Calculated properties

According to TPSS, a sheet of cobalt chloride (CoCl<sub>2</sub>) in #164 (thickness of 3 layers) has a largest atomic spin magnetic moment of 2.544 Bohr magnetons. At the r²SCAN+rVV10 level, Ga<sub>Ge</sub> in As<sub>2</sub>Ge<sub>2</sub>Te<sub>5</sub> in #164 (site fraction 1/8) (remark: doubtful: it includes the strain energy of another functional's geometry) shows a substitutional energy of -0.30 eV. At the MACE-MPA-0 (machine-learned potential) level, V<sub>O</sub>[0] (next to 1 Ge and 2 Si) in ordered Ge<sub>0.5</sub>Si<sub>0.5</sub>O<sub>2</sub> in #18 (24-atom cell, μ<sub>i</sub> = μ<sub>i</sub>(pure element)) shows an E<sub>f</sub> of 5.84 eV. At the PBEsol level, the AlAs<sub>3</sub>GaIn (11-20) surface in #156 (film thickness 4.2 Å) shows a valence band maximum below the vacuum level of 5.36 eV. According to HSE06@PBE, the BrKO<sub>3</sub> (11-20) surface in #160 (film thickness 6.0 Å) has an EA of 1.64 eV. According to PBE+D3(BJ), 1T-tantalum disulfide has a cell length a of 3.327 Å, a lattice constant c of 5.786 Å, a theoretical density of 7.335 g/cc, an average nearest-neighbor distance ⟨d<sub>NN</sub>⟩ of 2.466 Å and a mean spacing of neighbouring layers of 5.786 Å. When TaS2 (P-3m1) is measured, a = 3.36, c = 5.9 Å (octahedral coordination) and the density is 7.1 g/cm³ (1s, pycnometry). According to PBE, IrNiSi<sub>2</sub> in #26 has a lowest zone-center optical phonon frequency (negative if imaginary) of 115.5 cm-1. According to PET-MAD-S 1.6+D3(BJ) (machine-learned potential), a sheet of antimony selenide (Sb<sub>2</sub>Se<sub>3</sub>) in #62 (1-layer slab) has a heat of formation of -0.18 eV atom⁻¹. At the r²SCAN level, Al<sub>2</sub>Ga<sub>2</sub>Lu<sub>3</sub>O<sub>12</sub>Sc in #146 shows a V/N of 10.5 Å³ per atom. At the PBEsol level, the AlCu<sub>4</sub> (10-11) surface in #166 (film thickness 6.8 Å) shows an electronic DOS in a window of about ±0.2 eV centered on the Fermi energy of 0.319 states/eV per atom. At the PBEsol level, Ga4AlAs5 in Cm (remark: doubtful: it relaxed to a cell whose proportions differ from the given one's by over 8%) shows a lowest zone-center optical phonon frequency (negative if imaginary) of 42.15 cm-1. According to CHGNet 0.3.0 (machine-learned potential), HfNbO4(001) in I41/a (10.4 Å thick layer) has a γ<sub>surf</sub> of 0.49 J/m2. According to r²SCAN, a (101)-oriented surface of cooperite (platinum(II) sulfide) (film thickness 6.0 Å) has a WF of 5.77 eV. At the PBE level, the (100) surface of PdNi5 in C2/m (12.4 Å film) shows a net spin moment of 0.64 μB per atom. According to PBEsol, tantalum digermanide (TaGe<sub>2</sub>) in #180 has an electronic DOS in a window of about ±0.2 eV centered on the Fermi energy of 0.384 states/eV per atom. According to PBE, S<sub>C</sub> in WC-type tantalum carbide (site fraction 1/18) has an electronic DOS in a window of about ±0.4 eV centered on the Fermi energy of 0.655 states/eV per atom. At the PBE level, the As<sub>6</sub>GaIn<sub>5</sub> (010) surface in #8 (film thickness 6.5 Å) shows a calculated energy band gap of 0.59 eV. According to r²SCAN, S<sub>As</sub> (next to 6 Ir and 3 Sc) in AsIrSc in #189 (16.7% S doping) has a cell length a of 6.466 Å, a lattice constant c of 4.049 Å, a mean distance between the dopant and its 9 nearest neighbours of 2.621 Å and a relative change in mean atomic volume of 0.168 %. At the PBE+D3(BJ) level, a sheet of NbSeTe in #186 (thickness of 2 layers) shows an average nearest-neighbor distance ⟨d<sub>NN</sub>⟩ of 2.658 Å, a vertical distance between the top and bottom atoms of 10.11 Å and a mean spacing of neighbouring layers of 6.583 Å. At the PBE level, Si<sub>In</sub> (4-fold site) in CIn<sub>2</sub>S in #160 (site fraction 1/26) (remark: doubtful) shows a substitutional energy of 0.22 eV. At the LDA level, the Mg<sub>2</sub>S<sub>3</sub>Se<sub>3</sub>SnZn<sub>3</sub> (10-10) surface in #157 (film thickness 6.0 Å) shows a calculated energy band gap of 1.30 eV. At the PBE level, V<sub>Ge</sub>[0] (site 2 of 5) in ordered Ge<sub>0.875</sub>Si<sub>0.125</sub> in #38 (32-atom supercell, Ge-rich conditions) (remark: doubtful) shows an E<sub>f</sub> of 2.26 eV. At the r²SCAN level, the CNZr<sub>2</sub> (11-20) surface in #166 (film thickness 8.2 Å) shows an average nearest-neighbor distance ⟨d<sub>NN</sub>⟩ of 2.213 Å, a slab thickness between the outermost nuclei of 6.511 Å and a minimum nearest-neighbour distance of 2.170 Å. At the LDA level, the (110) surface of B2 YAu in Pm-3m (12.7 Å film) shows an electronic DOS in a window of about ±0.2 eV centered on the Fermi energy of 0.733 states/eV per atom.